r2SCAN predicts that tetragonal Li-Ag compound LiAg7 (P4/mmm, No. 123) has a formation energy per atom of -0.05 eV atom⁻¹.
HSE06+D3 gives tetragonal Ga4SnSb2Te (I-4, No. 82) a formation energy per atom of -0.16 eV atom⁻¹.
r2SCAN gives SrNiAl4 (Cmcm) a formation energy per atom of -0.36 eV atom⁻¹.
HSE06 gives Na2Mg3SnS6 (C2/m) a formation energy per atom of -1.24 eV atom⁻¹.
r2SCAN gives orthorhombic Ho-Cu-Au-Pb compound Ho8Cu8AuPb7 (Fmm2, No. 42) a formation energy per atom of -0.46 eV atom⁻¹.
r2SCAN gives rhombohedral Sn4As3 (tin arsenide) (R-3m, No. 166) a formation energy per atom of -0.05 eV atom⁻¹.
r2SCAN predicts that cristobalite-type BPO4 has a formation energy per atom of -2.48 eV atom⁻¹.
r2SCAN+rVV10 gives monoclinic Na3InS3 (sodium indium sulfide) (C2/c, No. 15) a formation energy per atom of -1.18 eV atom⁻¹.
revTPSS predicts that Sc3C4 (P4/mnc) has a formation energy per atom of -0.54 eV atom⁻¹.
r2SCAN gives raspite-type PbWO4 a formation energy per atom of -2.08 eV atom⁻¹. As measured, PbWO4 (stolzite, I41/a) has a formation enthalpy of -268.1 kcal/mol.
r2SCAN predicts that cubic Pd (Fm-3m, No. 225) (spin-restricted) has a formation energy per atom of 0.01 eV atom⁻¹.
r2SCAN predicts that rhombohedral CoO2H (R-3m, No. 166) has a formation energy per atom of -1.24 eV atom⁻¹.
r2SCAN gives La2CuGe6 (Amm2) a formation energy per atom of -0.49 eV atom⁻¹.
r2SCAN predicts that monoclinic Ba3Ti3O8 (barium titanium oxide) (C2/m, No. 12) has a formation energy per atom of -3.24 eV atom⁻¹.
r2SCAN gives orthorhombic Mn-Pd-Cu compound MnPd2Cu5 (Pbam, No. 55) a formation energy per atom of -0.17 eV atom⁻¹.
r2SCAN+rVV10 predicts that orthorhombic BaYCuTe3 (barium yttrium copper telluride) (Cmcm, No. 63) has a formation energy per atom of -1.48 eV atom⁻¹.